Simulation summary

NiPd14Te [Amm2]; r²SCAN; E_f: -0.03 eV atom⁻¹
Co4Al5Si [C2/m]; r²SCAN; E_f: -0.38 eV atom⁻¹
Ti2Fe2IrPtGa2 [P-4m2]; r²SCAN; E_f: -0.61 eV atom⁻¹
Au2In2Ga [P21/m]; r²SCAN; E_f: -0.20 eV atom⁻¹
AmIrH6 [R-3m]; r²SCAN; E_f: -0.40 eV atom⁻¹
Sc5Mg2Ni2Cu [P4/mbm]; r²SCAN; E_f: -0.26 eV atom⁻¹
BaAgCmSe3 [Cmcm]; r2SCAN+rVV10; E_f: -1.76 eV atom⁻¹
RuRhP [Pnma]; r²SCAN; E_f: -0.57 eV atom⁻¹
BaMgIn [C2/m]; r²SCAN; E_f: -0.40 eV atom⁻¹
YbIrSi [Pnma]; r²SCAN; E_f: -1.02 eV atom⁻¹
La2CoZnIn [P4/mmm]; r²SCAN; E_f: -0.26 eV atom⁻¹
Hg2SeS [P-4m2]; r2SCAN+rVV10; E_f: -0.21 eV atom⁻¹
Ag2Mn3S6 [C2/m]; r²SCAN; E_f: -0.66 eV atom⁻¹
Ca3MoN3 [P63/m]; r²SCAN; E_f: -1.00 eV atom⁻¹
Rb3Ni2PaO6 [C2/m]; r2SCAN+U; E_f: -2.08 eV atom⁻¹
SrCaMg30O32 [P4/mmm]; r²SCAN; E_f: -2.92 eV atom⁻¹
Ba4Pb2Zn4B14O31 [P1]; r²SCAN; E_f: -2.54 eV atom⁻¹
Ag8Al [I4/mmm]; r²SCAN; E_f: -0.01 eV atom⁻¹
Tl2PbI2Br2 [I4/mmm]; r2SCAN+rVV10; E_f: -0.77 eV atom⁻¹
BiCo2GaS6 [P21/m]; r²SCAN; E_f: -0.51 eV atom⁻¹
Zr3Ni [Pnma]; r²SCAN; E_f: -0.20 eV atom⁻¹
La2Zn7Al [P-4m2]; r²SCAN; E_f: -0.40 eV atom⁻¹
CaFeF4 [C2/c]; r2SCAN+U; E_f: -3.37 eV atom⁻¹
Sr3Ca12Zn [P4/mmm]; r²SCAN; E_f: 0.03 eV atom⁻¹
nickel(II) phosphate [P-1]; r2SCAN+U; E_f: -1.94 eV atom⁻¹
CsS2IO8 [C2/m]; r²SCAN; E_f: -1.28 eV atom⁻¹
Y2PtAgGa4 [Amm2]; r²SCAN; E_f: -0.76 eV atom⁻¹
Au4InBi [Cmcm]; r²SCAN; E_f: -0.04 eV atom⁻¹
CdPd2(PO4)2 [Fddd]; r²SCAN; E_f: -1.70 eV atom⁻¹
SrMgAu2Ga2 [P-3m1]; r²SCAN; E_f: -0.64 eV atom⁻¹
LAO [Cmcm]; r²SCAN; E_f: -3.57 eV atom⁻¹ [lab value: La2Al2O6 (R-3c): formation enthalpy -3588 kJ/mol (298 K)]
CaY5In3 [P63/mcm]; r²SCAN; E_f: -0.50 eV atom⁻¹